Calculations on tetradymite (Bi2Te2S) (space group R-3m) (-2% uniaxial strain along [11-20]) with r2SCAN+rVV10 yield an E(ε) − E(0) of 2.569 meV per atom and a σ_uniaxial (tensile > 0) of -1.302 GPa.

Calculations on Be5STe4 (space group R3m) with MACE-MPA-0 (machine-learned potential) yield a ΔH_f of -0.44 eV atom⁻¹.

With v2-sregTM, we obtain for ScGaIn2S6 (space group Pm) (remark: doubtful) a directionally averaged hole effective mass (harmonic mean) of 0.856 m_e.

With r2SCAN+D4, we obtain for GaS (space group Pnnm) (remark: without LO-TO splitting) a highest-frequency Γ mode without LO–TO splitting of 404 1/cm. In experiments on GaS (β, P63/mmc), the highest zone-centre phonon is 360.7 cm⁻¹ (293 K, A1g, Raman-active modes, Raman scattering).

With r2SCAN+D3(BJ)-ATM, we obtain for ZrVP (space group I4/mmm) a density of states N(E) averaged over approximately E_F ± 0.2 eV of 0.521 states/eV per atom.

With PBEsol, we obtain for InBNP (space group P3m1) (at 2.5 GPa) (remark: without LO-TO splitting) a highest-frequency Γ mode without LO–TO splitting of 939 1/cm.

Calculations on KSrNb2O6 (space group P4/mmm) with OFR2 yield a cell volume per atom of 12.8 Å³ per atom.

Calculations on Pd5Pb7 (space group I4mm) with r2SCAN yield a volumetric mass density of 11.79 g cm⁻³, a mean nearest-neighbor separation of 2.811 Å, an a-axis length of 9.126 Å, a c-axis length of 6.705 Å and a mean radius of the first coordination shell around the lead site of 3.021 Å.

Calculations on PbSnSe2 (space group P4/nmm) with PBEsol yield a cell volume per atom of 27.3 Å³ per atom.

Calculations on SnGe3Si6 (space group I-4m2) (uniaxial strain ∥ [110]: -1%) with GFN1-xTB (tight binding) yield an E(ε) − E(0) of 0.547 meV per atom and a σ_uniaxial (tensile > 0) of -0.737 GPa.

Calculations on Ba3SiSe5 (space group I4/mcm) with LDA (remark: doubtful: it includes the strain energy of another functional's geometry) yield a ΔH_f of -1.57 eV atom⁻¹.

With PBEsol, we obtain for Pb5SeTe4 (space group C2/m) ((010) in-plane biaxial strain of +3%) a cell volume per atom of 33.6 Å³ per atom.

With MS2, we obtain for half-Heusler CoNbSb (space group F-43m) (on the lattice of CoZnSb) a density of states N(E) averaged over approximately E_F ± 0.2 eV of 1.123 states/eV per atom, a mean magnitude of the group velocity on the Fermi surface of 2.744 10⁵ m/s and a maximum local spin moment of 0.000 μ_B.

Calculations on KCdSbBrF5 (space group P1) with HSE06 yield a theoretical smallest direct gap of 5.096 eV.

With r2SCAN, we obtain for Nb3Te4 (space group P63/m) a ΔH_f of -0.56 eV atom⁻¹.

With r2SCAN, we obtain for InGa2AlAs4 (space group I-42m) a cell volume per atom of 24.1 Å³ per atom.

Calculations on Y4SiGeS2 (space group I-4m2) with LDA (remark: doubtful: the average over energy may be far from the value at the Fermi level itself, and can even change the other way) yield a density of states N(E) averaged over approximately E_F ± 0.2 eV of 0.245 states/eV per atom.

With HSE06, we obtain for BaSrMg2SiGe (space group Imm2) a density of states N(E) averaged over approximately E_F ± 0.4 eV of 0.069 states/eV per atom and a mixing enthalpy with respect to P4mm BaSrMg2Si2 and P4mm BaSrMg2Ge2 of 0.144 meV per atom.

With r2SCAN, we obtain for Ba2ZrSnO6 (space group Fm-3m) (remark: doubtful: two programs disagree under PBEsol) a lowest optical phonon frequency at Γ (imaginary shown as negative) of 82.17 1/cm.

Calculations on Ti4S3O3 (space group C2) with PBEsol yield an a-axis length of 5.299 Å, a b lattice parameter of 10.23 Å, a c-axis length of 5.304 Å, a volumetric mass density of 4.004 g cm⁻³, a mean nearest-neighbor separation of 2.127 Å and a conventional unit-cell parameter β of 104.6 degrees.

With PBEsol, we obtain for RbAuF6 (space group R-3m) a theoretical E_g of 2.34 eV.

Calculations on CsPS3 (space group Immm) with B1WC yield a theoretical E_g of 3.12 eV.

With rev-vdW-DF2, we obtain for LiScAuAl (space group F-43m) (remark: without LO-TO splitting) a highest-frequency Γ mode without LO–TO splitting of 372 1/cm.

With r2SCAN, we obtain for La2Al2Se (space group C2/m) an a-axis length of 7.597 Å, a b lattice parameter of 4.391 Å, a c-axis length of 8.475 Å, a volumetric mass density of 5.056 g cm⁻³, a mean nearest-neighbor separation of 2.885 Å and an average bond length from Se to its 6 closest atoms of 3.110 Å.